| formula | symmetry | case | theory | remark | result |
|---|---|---|---|---|---|
| gaseous SiMe3(NCO) | - | name: (isocyanato)trimethylsilane | ωB97M-V without VV10//ωB97X-D3(BJ) | - | dipole moment 3.19 D |
| gaseous NHiPr | - | name: isopropylaminyl radical | binary-encounter-Bethe (BEB) theory on Hartree-Fock orbitals with an ωB97M-V threshold | not checked against measurements; its ionization threshold is unsure | total electron-impact ionization cross section at 70 eV 9.82 Å²; total electron-impact ionization cross section at 100 eV 9.69 Å²; total electron-impact ionization cross section at 200 eV 7.80 Å²; total electron-impact ionization cross section at 500 eV 4.61 Å²; total electron-impact ionization cross section at 1000 eV 2.80 Å² |
| clean (110) surface of RuAl | - | F atom (bonded to Mo, and to Al of the surface; F-Mo 2.09 Å, F-surface Al 1.85 Å; one of 2 alike) of intact adsorbed MoF6, at a coverage of 1.00/nm² | PBEsol ΔSCF on r²SCAN+rVV10 geometries | its lab check passed, but had no case like this; partly dissociated, with a bond stretched by over 18%; at best metastable, as a reacted form is lower | core-level F 1s binding energy (from the Fermi level, calibrated to one measured line) 684.83 eV |
| a-SiO₂ (4.1 OH/nm²) | - | bis(ethylcyclopentadienyl)ruthenium adsorbed on a full inhibitor layer of dichlorodimethylsilane (bound by SiMe2Cl2 + H* → SiC2H6Cl* + HCl; 2.8 per nm²), surface cell area 1.45 nm² | optB88-vdW//r²SCAN+rVV10 | not checked against measurements; one patch of a glass that a learned potential made; the slab has a lower form | molecular adsorption energy (negative if bound) -0.84 eV |
| free-standing (100) slab of antipolar orthorhombic (Pbca) ZrO₂ with 6 cation layers | - | indexed with a = 10.1 Å, b = 5.3 Å, c = 5.1 Å, O adatoms in a peroxo configuration, 2 per 27 Å² cell on each face | one-shot HSE06 on r²SCAN+rVV10 orbitals and geometries | not checked against measurements | surface energy (mean of both faces, relative to the crystal and free O2 at 0 K) 2.09 J/m2; energy relative to the bulk monoclinic (P21/c) phase and free O2 at 0 K 637.3 meV per cation; energy of the crystal that it was cut from relative to the bulk monoclinic (P21/c) phase 54.5 meV per cation; energy change from the bare film (per O added as a peroxide, taking up O2, negative if favorable) 0.283 eV; change in ionisation energy from the bare film (from the bulk band edge, mean of both faces) 1.67 eV |
| 2×1-reconstructed Si(001), otherwise H-terminated | - | reaction Cl* + H* → HCl(g) (recombinative desorption) with one atom from each of two neighbouring top atoms that aren't dimerised (SiH-Cl and GeH-H), 2.36 nm² supercell | RPBE//r²SCAN+rVV10 | not checked against measurements | reaction energy (to the separated products) 0.28 eV; reaction energy (to the adsorbed products, before desorption) 0.34 eV; desorption energy of the gaseous product -0.07 eV |
| amorphous InGaZnO_x (In/Ga/Zn molar ratio 4/2/3) | - | O atom (neighbours Ga at 1.90 Å (which has 4 O), Ga at 1.99 Å (4 O), In at 2.19 Å (5 O), In at 2.54 Å (5 O); 2.11 Å from the defect) at an O vacancy (charge +2; the missing O was bonded to 3 In; nearest metals In at 2.3 Å, In at 2.4 Å, In at 2.7 Å, Ga at 3.0 Å and Zn at 3.1 Å), spectrum broadened by 1 eV, photon energies calibrated using the experimental ZnO peak | LAK with a full core hole on r²SCAN geometries | not checked against measurements; a learned potential made the glass; includes a lasting rearrangement of the glass | peak cross-section of the O K-edge absorption (1st of 4 peaks) 0.77 Mb; peak cross-section of the O K-edge absorption (2nd of 4 peaks) 0.81 Mb; peak cross-section of the O K-edge absorption (3rd of 4 peaks) 0.97 Mb; peak cross-section of the O K-edge absorption (4th of 4 peaks) 0.40 Mb |
| gaseous Zn2(C10H14NO)2(Et)2 (C10H14NO has SMILES Cc1cccc(CC(C)(C)[O-])n1) | - | from the crystal with space group P1, 1 formula unit per primitive cell | rev-vdW-DF2 | - | dipole moment 2.58 D; mean Zn-N bond length 2.186 Å; mean Zn-O bond length 2.035 Å; mean Zn-C bond length 1.981 Å |
| w-GaN with 6.25% Hf and 2.08% compensating vacancies on the cation sublattice | - | zero stress, single Ga₄₄Hf₃N₄₈ SQS, homogeneous polarization switching via the nonpolar h-BN-like phase | DFT-r2SCAN | not checked against measurements | switching barrier 387.3 meV per formula unit; energy of the reversed state relative to the start, with the dopants left in place 2.1 meV per formula unit; spontaneous polarization (half the charge switched along c) 127.6 μC/cm² |
| near-interface oxygen vacancy in a-HfO₂/a-InGa₃Zn₂O₈ | - | 5.8 Å into the amorphous HfO2 from interface 1, total charge +1, reaction: H in the O vacancy → the vacancy + H on a nearby anion | r²SCAN + harmonic transition-state theory | one path at one site in one model; may include a change elsewhere in the stack; a lower spin state wasn't relaxed; only H's modes are counted; no tunnelling; not checked against measurements | kinetic isotope effect on the forward rate, hydrogen over deuterium (at 125 °C) 1.9; kinetic isotope effect on the forward rate, hydrogen over deuterium (at 400 °C) 1.6 |
| the aqueous cleavage of the Sc-O bond of Sc(OH)F(H2O)-OSc(OH)2(H2O) (a cluster model of Sc2O3) by water | - | 3 further explicit waters, in pure water, hydrolysis | r²SCAN-D4/SMD//B3LYP-D4 | this method missed its lab check; the metal has fewer neighbors than in many solids, so may react far more easily than its film; the metal may hold too few waters; ωB97M-V's barriers on metals are below measured ones; forms with a further bridge, which can be much lower, were left out | Gibbs energy barrier at 25 °C (largest rise from the reactants or any minimum reached first) 38.8 kJ/mol; log10 of the Eyring rate per bond in s⁻¹ (25 °C, in pure water) 6.0 |
| gaseous ReO2F2 | - | name: difluorodioxorhenium | ωB97X-D3(BJ) | - | Re-O distance (center to ligand) 1.677 Å; Re-F distance (center to ligand) 1.865 Å; F-Re-F angle 87 degrees; F-Re-O angle 113 degrees; O-Re-O angle 114 degrees |
| zinc-blende InAs | F-43m | Si on In's site, charge +1, no free-carrier scattering, 1e20 defects/cm³ | PBEsol (partly with r²SCAN force constants) + T-matrix and Boltzmann transport | the same calculation in r2SCAN missed its lab check on dopants that give free carriers; the defect's scattering is probably a little low; the host's gap nearly or wholly closes in this functional | mean phonon-defect scattering rate from the force-constant change alone (0.5 THz) 0.032 ns⁻¹; mean phonon-defect scattering rate from the force-constant change alone (1 THz) 1.7 ns⁻¹; mean phonon-defect scattering rate from the force-constant change alone (1.5 THz) 31 ns⁻¹; mean phonon-defect scattering rate from the force-constant change alone (2 THz) 48 ns⁻¹ |
| Gd–Ti co-doped polar o-phase Hf₀.₅Zr₀.₅O₂ (Pca2_1) with Gd on 6.25% and Ti on 3.12% of cation sites, compensated by vacancies on 1.56% of O sites | - | cell relaxed to zero stress, single Zr₁₅Hf₁₄Gd₂TiO₆₃ SQS, all units switched together through Pbcm, oxygen penetrating the cation planes | DFT-PBEsol | the same calculation in r2SCAN+rVV10 missed its lab check; real films switch at far lower fields | intrinsic coercive field from the path's steepest slope (forward) 15.5 MV/cm; intrinsic coercive field from the path's steepest slope (backward) 18.4 MV/cm |
| gas-phase dissociative electron attachment e⁻ + SiMe3(nBu) → SiMe3 + nBu⁻ | - | - | ωB97M-V//ωB97X-D3(BJ) | not checked against measurements | thermochemical threshold energy at 0 K 3.92 eV |
| bare (111) surface of Cu₂O | - | ordered monolayer of the carboxylic acid C13H23F3O2 (R-COOH → RCOO* + H*, R = 12,12,12-trifluorododecyl, H* on a surface anion), areal density 3.23 nm⁻², 1-molecule supercell | rev-vdW-DF2 | this kind of calculation missed its lab check; a non-stoichiometric surface may be more stable; protons moved, so the layer isn't quite the equation's product; includes a rearrangement of the surface | monolayer thickness (from the uncoated surface's top atom to the molecules', not counting H) 12.6 Å |
| gas-phase reaction Sc(OiPr)3 → Sc(OH)(OiPr)2 + propene | - | - | ωB97M(2)//PBE0-D3(BJ) | not checked against measurements | activation enthalpy at 298 K (one step) 275.6 kJ/mol |
| gaseous AsCl2(NEtMe) | - | - | PBE0-D3(BJ) | - | dipole moment 3.36 D; HOMO energy -7.28 eV; theoretical HOMO-LUMO gap 6.03 eV; zero-point energy 298.2 kJ/mol; standard entropy at 298 K 425 J/(mol K); harmonic wavenumber of the strongest infrared band 350 cm-1 |
| HfO₂/Si(001) interface with a nearby oxygen vacancy | - | 1.1 Å into the amorphous HfO2 from interface 1, the upper (001) face of Si against HfO2, at a site bonded to 2 Hf + 1 Si, Fermi level at the VBM of Si, against O2 molecules | HISS | one site in one model; not checked against measurements | formation energy (charge 0) 5.69 eV |
| the reaction cyclo[C(CHC)CCCHCHCH]* → CCHCHCHC(C)CHC* on Ru(10-11) | - | - | RPBE//rev-vdW-DF2 | not checked against measurements | reaction energy (each species adsorbed separately) -0.36 eV |
| reaction Ni(acac)2(g) + 2 SiH3N(CH3)2(g) → NiSi2(s) + 2 CH3NCH2(g) + 3 C2H2(g) + 4 CO(g) + 8 H2(g) | - | acac: acetylacetonate | rev-vdW-DF2 | this method missed its lab check, putting depositions too far uphill | electronic reaction energy 14.90 eV; reaction free energy with each gas at 1 bar (200 °C) 3.70 eV; reaction free energy with each gas at 1 bar (300 °C) 1.75 eV; reaction free energy with each gas at 1 bar (400 °C) -0.20 eV |
| HfF₄ on amorphous HfO₂ with 6.7 OH/nm² | - | adsorbed as the whole molecule, 0.84 per square nanometre | RPBE-D3//r²SCAN+rVV10 | not checked against measurements; one small patch, and a learned potential made the glass | adsorption energy (negative if bound) -1.97 eV |
| a-Al₂O₃ (7.2 OH/nm²) | - | (dimethylamino)dimethyl(3,3,3-trifluoropropyl)silane adsorbed, surface cell area 1.11 nm², p = 10 Pa | transition-state theory on HSE06-D3(BJ)//r²SCAN+rVV10 | not checked against measurements; one patch of a glass that a learned potential made; the slab has a lower form | log10 of the equilibrium fractional coverage by the intact molecule, ignoring reactions (250 °C) -5.4 |
| the gas-phase protolysis Cu(iPr-amd) + N2H4 → Cu(NH2NH) + HiPr-amd | - | HiPr-amd: N,N'-diisopropylacetamidine, iPr-amd: N,N'-diisopropylacetamidinate | transition-state theory with Eckart tunneling on PBE0-D3(BJ)//ωB97X-D3(BJ) | the same calculation in ωB97M-V missed its lab check on rates; in ωB97M-V at 300 °C it's limited by the products' separation, so only an upper bound; overstated, as the saddle lies below the reactants; the pair may be trapped as a complex | log10 of the rate constant in cm³ molecule⁻¹ s⁻¹ (100 °C, high-pressure limit) -18.0; log10 of the rate constant in cm³ molecule⁻¹ s⁻¹ (200 °C, high-pressure limit) -15.9; log10 of the rate constant in cm³ molecule⁻¹ s⁻¹ (300 °C, high-pressure limit) -14.5; log10 of the rate constant in cm³ molecule⁻¹ s⁻¹ (400 °C, high-pressure limit) -13.5 |
| CH₃ on CH₃-precovered Mo(110) (precoverage 7.1 nm⁻²) | - | supercell area of 1.12 nm² | optB88-vdW//rev-vdW-DF2 | the same calculation in rev-vdW-DF2 missed its lab check on clean surfaces | adsorption energy (negative if bound) -1.83 eV; change in adsorption energy from the clean surface (positive if weaker) 0.74 eV |
| amorphous Si3N4 with 4.3 NH2 and 4.3 NH per nm² | - | reaction [C6H5S]* + HfCl4 → Cl* + [C6H5S]HfCl3 at a full inhibitor layer of benzenethiol (bound by PhSH + NH2* → C6H5S* + NH3; 3.4 per nm²), less one molecule per cell,, 1.16 nm² cell | ωB97M-V//r²SCAN+rVV10 | not checked against measurements; an unconfirmed saddle; its edge-sharing tetrahedra may be unusually reactive; one patch of a glass that a learned potential made; the slab has a lower form | transition-state energy (relative to the separated reactants) 0.37 eV; activation barrier (from the adsorbed state) 1.87 eV |
| Ta_3/β-Mo₂N(001) (bare surface) | - | minimum-energy surface-parallel geometry | DFT-PBEsol | - | shortest Ta-Ta distance within the cluster 2.63 Å; shortest distance to a surface N atom 1.96 Å; net Bader charge on the cluster 0.86 e; net Hirshfeld spin moment on the cluster 0.0 μB; adhesion energy against the free cluster frozen in this shape (positive if bound) 12.71 eV |
| clean (111) facet of Cu | - | reaction AlEt3 → AlEt2* + Et* (AlEt3 = triethylaluminium), surface cell area 0.88 nm², p = 10 Pa | transition-state theory on r²SCAN+rVV10 | this method missed its lab check on sticking probabilities; crowded by its periodic images; the product can fall back, so it assumes a further step that takes 1 s | log10 of the net rate per site in s⁻¹, ignoring competing reactions (150 °C) 0.6; log10 of the net rate per site in s⁻¹, ignoring competing reactions (250 °C) 0.1; log10 of the net rate per site in s⁻¹, ignoring competing reactions (350 °C) -2.0; log10 of the net rate per site in s⁻¹, ignoring competing reactions (450 °C) -3.5 |
| amorphous indium-gallium oxide (3:1 In:Ga) | - | O atom (bonded to 2 In and 1 Ga at 1.84 to 2.15 Å) (the lower in coupling of 2 such), sample 3, generated by quenching, no defect introduced | DFT-r2SCAN | such values missed their lab check; a learned potential made the glass | quadrupole coupling C_Q of ¹⁷O 3.26 MHz; field-gradient asymmetry η 0.51 |
| gas-phase dissociative electron attachment e⁻ + ZnEtBr → ZnBr + C2H5⁻ | - | - | B2GP-PLYP-D3(BJ)//ωB97X-D3(BJ) | not checked against measurements | thermochemical threshold energy at 0 K 3.17 eV |
| Al₃Sc | - | (243)-oriented surface, L12 structure, unreconstructed, vicinal to (111), second lowest-energy edge termination in PBEsol at midway chemical potentials, whose least coordinated atom is Al with 6 neighbours, with 0.33 fewer Sc atoms per period than the crystal and its terraces would have | RPBE on rescaled PBEsol geometries | not checked against measurements | surface energy (chemical potentials midway between the pure elements' limits) 1.34 J/m2 |
| InGaZnO₄ in the amorphous state | - | Ga atom (bonded to 4 O; 4.00 Å from the defect) at an O vacancy (charge +2; the missing O was bonded to 3 In and 1 Zn; nearest metals Zn at 1.7 Å, In at 2.2 Å, In at 2.3 Å, Ga at 3.1 Å and Ga at 3.3 Å) | DFT-r2SCAN | such values missed their lab check; a learned potential made the glass; includes a lasting rearrangement of the glass | quadrupole coupling C_Q of ⁷¹Ga 22.6 MHz; field-gradient asymmetry η 0.48 |